r2SCAN+SOC run on SrZn(SeO3)2 in P21/c finished: SOC-corrected r2SCAN band gap = 4.87 eV
r²SCAN run on rhombohedral Sr2Eu(AsO4)2 in R-3m, no. 166 finished: ε2^inter(3 eV) = 0.44, ε2^inter(5 eV) = 0.10
r²SCAN run on La2CeNiPt2Sn3 in Amm2 finished: main component Vzz of the EFG tensor at La = -4.46 ×10²¹ V/m², ηQ(La) = 0.65, magnitude of CQ(La) = 22.2 MHz, La NQR frequency ν_NQR (highest line) = 4.55 MHz, main component Vzz of the EFG tensor at Ni = 2.64 ×10²¹ V/m², ηQ(Ni) = 0.06
r²SCAN run on tetragonal ordered Mg0.5Zn0.5Sn in P4/mmm, no. 123 finished: real part of the dielectric function at 633 nm = -32, ε2 at 633 nm = 19
r²SCAN run on monoclinic Sc3Cu2Ge4 in C2/m, no. 12 finished: reflectance at a wavelength of 450 nm = 49 %, reflectance at a wavelength of 550 nm = 52 %, reflectance at a wavelength of 633 nm = 50 %, reflectance at a wavelength of 650 nm = 50 %
r²SCAN run on orthorhombic ScZr4 in Imma, no. 74 finished: ε2^inter(0.5 eV) = 95, ε2^inter(0.75 eV) = 58, ε2^inter(1 eV) = 37, ε2^inter(1.25 eV) = 28, ε2^inter(1.5 eV) = 28, ε2^inter(2 eV) = 22
r2SCAN+U+rVV10 run on cubic Rb6MnCl8 in Fm-3m, no. 225 finished: Mn–Cl nearest-neighbor distance = 2.60 Å, Rb–Cl nearest-neighbor distance = 3.21 Å
r²SCAN run on monoclinic CuBS2 in P21, no. 4 finished: energy separation between the two highest valence bands = 0.03 eV
r²SCAN run on tetragonal Sc2MnPd in P4/mmm, no. 123 finished: density of states at the Fermi energy = 0.81 per eV per atom
r²SCAN run on tetragonal CaCuIn5 in P4/mmm, no. 123 finished: Cu–In nearest-neighbor distance = 2.78 Å, In–In nearest-neighbor distance = 3.00 Å, Ca–In nearest-neighbor distance = 3.26 Å
r²SCAN run on tetragonal Y3Pt12Al in P4/mmm, no. 123 finished: E_form = -0.96 eV per atom
r2SCAN shifted to the HSE06 gap run on monoclinic LiInGe2O6 in C2/c, no. 15 finished: threshold energy for direct absorption of 1 per micrometer = 4.68 eV, theoretical energy difference ΔE (absorption onset minus band gap) = 0.25 eV, threshold energy for direct absorption of 10 per micrometer = 5.58 eV, direct absorption coefficient at 589 nm = 0.00 per μm, ideal solar cell efficiency for a 0.5 μm thick absorber with direct absorption only = 0.0 %